Calculated properties

According to r²SCAN+rVV10 with HSE06 band edges, molybdenum in an interstitial position in cubic GaSb (remark: a lower state may be missing; a charge may not be stable) has a maximum stable charge state of 2 e.
At the DD-RSH-CAM level, chlorine in an interstitial position in wurtzite ZnO in P6₃mc (remark: a lower state may be missing; a further charge may be stable; this method missed its lab check) shows a maximum stable charge state of 1 e and a lowest stable charge state of -1 e.
At the r²SCAN with HSE06 band edges level, substitutional bismuth on the tin site in inverse spinel Zn₂SnO₄ in P4₁22 (remark: this method missed its lab check) shows a maximum stable charge state of 1 e and a lowest stable charge state of -1 e.
At the hybrid DFT (HSE06) level, substitutional hafnium on the gallium site in ZnInGaO₄ (zinc indium gallium oxide) in R3m (remark: a further charge may be stable; this method missed its lab check) shows a maximum stable charge state of 1 e and a lowest stable charge state of 0.00 e.
According to r²SCAN with HSE06 band edges, substitutional yttrium on the titanium site in tetragonal BaTiO₃ in P4mm (remark: the perfect host is probably unstable at 0 K; a further charge may be stable; this method missed its lab check) has a maximum stable charge state of 0.00 e and a lowest stable charge state of -1 e.
According to DD-RSH-CAM, interstitial Na in cubic BAs in F-43m (remark: a lower state may be missing; this method missed its lab check) has a maximum stable charge state of 1 e and a lowest stable charge state of 0.00 e.
At the r²SCAN with HSE06 band edges level, In on Ti's site in rutile TiO2 in P42/mnm (remark: a further charge may be stable; this method missed its lab check) shows a maximum stable charge state of 0.00 e and a lowest stable charge state of -1 e.
According to r²SCAN with HSE06 band edges, vanadium on a lattice site in diamond-cubic Ge (remark: a further charge may be stable; this method missed its lab check) has a maximum stable charge state of 0.00 e and a lowest stable charge state of -1 e.
According to hybrid DFT (HSE06), titanium in an interstitial position in ordered Ga₀.₁₂₅Al₀.₈₇₅N in Cm (alloy with ordered site occupancies) (remark: a lower state may be missing; a further charge may be stable; this method missed its lab check) has a maximum stable charge state of 4 e and a lowest stable charge state of -2 e.
At the r²SCAN with HSE06 band edges level, substitutional arsenic on the nitrogen site in alpha-Si₃N₄ in P31c (substitutional on Wyckoff letter c (multiplicity 6), silicon coordination number 3, mean neighbour distance 1.73 Å) (remark: a charge may not be stable; a further charge may be stable; the carriers may be the host's own) shows a maximum stable charge state of 4 e.
According to DD-RSH-CAM, substitutional hafnium on the strontium site in tausonite (SrTiO₃) (remark: a further charge may be stable) has a maximum stable charge state of 2 e and a lowest stable charge state of 0.00 e.
According to DD-RSH-CAM, boron in an interstitial position in Ta₃N₅ (tantalum nitride) in Cmcm (remark: a lower state may be missing; this method missed its lab check) has a maximum stable charge state of 3 e and a lowest stable charge state of 0.00 e.
According to hybrid DFT (HSE06), carbon in an interstitial position in zinc blende GaAs (remark: a lower state may be missing; this method missed its lab check) has a maximum stable charge state of 1 e and a lowest stable charge state of -1 e.
According to hybrid DFT (HSE06), substitutional chlorine on the oxygen site in WO₃ (tungsten oxide) in P2₁/c (Wyckoff position 4e, coordinated by 2 W at 1.97 Å on average) (remark: a further charge may be stable; this method missed its lab check) has a maximum stable charge state of 1 e and a lowest stable charge state of 0.00 e.
At the hybrid DFT (HSE06) level, substitutional boron on the cerium site in ceria (CeO₂) in Fm3̄m (remark: not checked against measurements) shows a maximum stable charge state of 3 e and a lowest stable charge state of -1 e.
At the DD-RSH-CAM level, potassium in an interstitial position in tungstenite (WS₂) in P6₃/mmc (remark: a lower state may be missing; this method missed its lab check) shows a maximum stable charge state of 1 e and a lowest stable charge state of 0.00 e.
According to hybrid DFT (HSE06), substitutional antimony on the silicon site in 3C-SiC in F4̄3m (remark: a further charge may be stable; this method missed its lab check) has a maximum stable charge state of 1 e and a lowest stable charge state of 0.00 e.
According to DD-RSH-CAM, titanium in an interstitial position in monoclinic HfO₂ in P2₁/c (remark: a lower state may be missing; this method missed its lab check) has a maximum stable charge state of 4 e and a lowest stable charge state of -2 e.
At the r²SCAN+rVV10 with HSE06 band edges level, substitutional yttrium on the zinc site in ZnTe (zinc telluride) in F4̄3m (remark: the carriers may be the host's own; this method missed its lab check) shows a maximum stable charge state of 1 e.
According to DD-RSH-CAM, scandium on a lattice site in cubic diamond (C) (remark: a charge may not be stable; this method missed its lab check) has a maximum stable charge state of 2 e.
According to hybrid DFT (HSE06), Ru on Y's site in rhombohedral YOF in R-3m (remark: a further charge may be stable) has a maximum stable charge state of 3 e and a lowest stable charge state of -3 e.
At the hybrid DFT (HSE06) level, substitutional tin on the selenium site in orthorhombic GeSe (remark: a further charge may be stable) shows a maximum stable charge state of 0.00 e and a lowest stable charge state of -2 e.
According to DD-RSH-CAM, ruthenium in an interstitial position in zinc blende InSb in F4̄3m (remark: a lower state may be missing; the guest may have taken a host atom's site; this method missed its lab check) has a maximum stable charge state of 1 e and a lowest stable charge state of 0.00 e.
At the DD-RSH-CAM level, substitutional zinc on the germanium site in tetragonal GeO₂ (remark: a further charge may be stable) shows a maximum stable charge state of 0.00 e and a lowest stable charge state of -2 e.